DFT results

With r2SCAN, we obtain for a C dopant on an O site next to a N dopant on an O site in ferroelectric orthorhombic hafnia (charge -1, at a 4-fold site of O, C1 symmetry, atom: the defect's N, with 1 C and 4 Hf as neighbours) an ω_E (stiffest axis, all other atoms clamped) of 685 1/cm, an Einstein-oscillator wavenumber ν̃_E for one atom vibrating along its second-stiffest axis in an otherwise rigid lattice of 534 1/cm and a lowest vibrational wavenumber from the single-atom partial Hessian (all other atoms frozen) of 380 1/cm.
With LAK on r2SCAN geometries, we obtain for an O atom (bonded to 2 Ga and 1 Zn; 3.13 Å from the defect) at an O vacancy (charge 0; the missing O was bonded to 2 Ga and 1 Zn; nearest metals Ga at 1.7 Å, Ga at 1.7 Å, Zn at 2.8 Å, Ga at 3.2 Å and Ga at 3.3 Å) in amorphous multicomponent oxide with In, Ga and Zn cations in a mole ratio of 1:3:2 (remark: such values missed their lab check; a learned potential made the glass) a NQCC C_Q for ¹⁷O of 4.37 MHz.
With HSE06-D3(BJ)//r2SCAN+rVV10 with a ωB97M-V cluster correction, we obtain for the etch step (*O)2Si(OH)2 + H2O(g) → (*O)Si(OH)3 + *OH (H2O breaking the Si-O back bond, with a neighbouring group of the surface as the proton's relay; once the site has reacted with 1 H2O) on a-SiO2 (1.4 free OH nm⁻²) (Si site, reactant r(Si-O) = 1.61, 1.63, 1.63, 1.64 Å, rupture of the 1.63 Å bond, A_cell = 1.45 nm²) (remark: r2SCAN+rVV10 missed its lab check on barriers; a higher saddle may lie on the way; one patch of a glass that a learned potential made; one site of one small amorphous model; other bonds change too; the saddle covers only a later part of the step; the surface is metastable, as it has a lower form) an energy barrier from the adsorbed reactants to the transition state of 2.17 eV and an energy of the transition state with respect to the infinitely separated reactants of 1.49 eV.
Calculations on Ag migration by the vacancy mechanism in MoC (P-6m2) (on Mo's site, paired with a vacancy of Mo) with PBEsol on r2SCAN geometries (remark: the same calculation in r2SCAN missed its lab check) yield a diffusion activation energy at constant vacancy concentration of 2.53 eV.
Calculations on an O atom (bonded to 3 In and 1 Zn; 3.19 Å from the defect) at interstitial H (charge -1; as a hydroxyl; nearest metals Zn at 2.1 Å, Zn at 2.4 Å, In at 2.7 Å, In at 2.8 Å and In at 2.9 Å) in amorphous indium-zinc oxide (2:1 In:Zn) with LAK on r2SCAN geometries (remark: such values missed their lab check; a learned potential made the glass; it may ionize in a larger cell; metals trap two of the electrons, and in HSE06 such forms are almost never as stable as charge +1) yield a NQCC C_Q for ¹⁷O of -2.25 MHz.
Calculations on a Se substitutional in diamond (carbon) (net spin moment: 0 μB for charge 0, 1 μB for charge -1, metastable defect configuration for charge 0) with DD-r2SCAN yield an ε(0/−) − E_v of 5.33 eV and an E_c − ε(0/−) of 0.26 eV.
With r2SCAN+rVV10//rev-vdW-DF2, we obtain for the rearrangement of adsorbed Ta(CH3O)5(NH) to adsorbed Ta(CH3OH)(CH3O)4N on the N-terminated (10-11) surface of ε-TaN (remark: this method puts whole depositions too far uphill) an energy change of the surface reaction, each species adsorbed on its own of 0.65 eV.
With r2SCAN, we obtain for an extra P atom in amorphous W64B20N16 (relaxed from the largest voids, mean over sites) (remark: not checked against measurements; a learned potential made the glass) a solution energy relative to bulk P of -0.10 eV.